DFT results

1. low-cristobalite SiO2(101) carrying 4.9 single (Q³) SiOH groups per 100 Å², reaction Al-O-H* + Sn(NMe2)4 → Al-O-Sn(NMe2)3* + HNMe2 (next cycle's ligand exchange; following O-H* + AlMe3 → O-AlMe2* + CH4 and then O-AlMe2* + H2O → O-AlMe(OH)* + CH4 and then O-AlMe(OH)* + H2O → O-Al(OH)2* + CH4; the grafted Al is bonded to one O and one OH of the surface), periodic cell with a 1.63 nm² cross section: HSE06-D3(BJ)//r2SCAN+rVV10 (remark: the starting surface has a lower form) calculated gap of the thin slab with its surface states (before the step) 7.22 eV, highest occupied level of the slab (before the step, relative to vacuum) -8.48 eV, lowest unoccupied level of the slab (before the step, relative to vacuum) -1.26 eV, calculated gap of the thin slab with its surface states (at the transition state) 4.44 eV, calculated gap of the thin slab with its surface states (after the step, with any gaseous product gone) 4.47 eV, highest occupied level of the slab (after the step, with any gaseous product gone, relative to vacuum) -6.14 eV
2. Si(100)-(2×1), with one F on each dimer atom, etch step F(g) → F (on the site's own Si), with the surface's Si-Si parted (the first reaction of F• near the Si-Si dimer bond of (*Si)2(*SiF)SiF; biaxially strained by -2%), 1.14 nm² cell: HSE06-D3(BJ)//r2SCAN+rVV10 (remark: its k-points omit Γ, so the gap may be too wide) calculated gap of the thin slab with its surface states (before the step) 1.87 eV, highest occupied level of the slab (before the step, relative to vacuum) -6.96 eV, lowest unoccupied level of the slab (before the step, relative to vacuum) -5.09 eV, calculated gap of the thin slab with its surface states (with the products adsorbed) 0.84 eV